Simulation summary

According to r²SCAN, TlRbLi2Te2 (space group P4mm) (on the lattice of CsRbLi2Te2) has a C33 of 13.77 GPa, a C44 of 1.26 GPa and a polycrystalline Poisson's ratio ν (Hill average) of 0.291.